Simulation summary

Compound  Space group  System  Method  Remark  IP [eV]
BaNiAuP  P4/nmm  (101) surface, 3.7 Å film  HSE06 hybrid DFT  doubtful: this k-mesh is coarse for a metal  4.7
rhombohedral TeSe₂  R-3m, No. 166  free-standing 2D crystal, 3L  HSE06+D3  -  5.8
tetragonal Li₂O  P4₂/mnm, No. 136  (001) face, 4.6 Å thick  rev-vdW-DF2  -  4.9
triclinic Cd₂CuP₂O₈  P-1, No. 2  (001) face, 19.5 Å thick  DFT-LDA  -  6.8
orthorhombic YNbIr₂Sb₂  Pmn2₁, No. 31  (100) face, 8.9 Å thick  r2SCAN meta-GGA  -  4.0
MgCuP  P4/nmm  (001) surface, 6.1 Å film  LAK  -  3.2
rhombohedral Sc₂Se₃  R-3m, No. 166  free-standing 2D crystal, 3L  r²SCAN+D3(BJ)  -  6.6
rhombohedral Na₂ZrCl₆  R-3, No. 148  free-standing 2D crystal, 2L  DFT-LDA  -  8.3
rhombohedral AsP  R-3m, No. 166  free-standing 2D crystal, 2L  BEEF-vdW  -  6.2
tetragonal CdZn₂SeTe₂  I-4m2, No. 119  (100) face, 6.4 Å thick  TASK  -  5.4
Ag2Cr2SiS6  C2/m  (010) surface, 10.2 Å film  HSE06 hybrid DFT  not the ground state  5.9
BeP2  P21/c  (001) surface, 10.3 Å film  TASK  -  5.3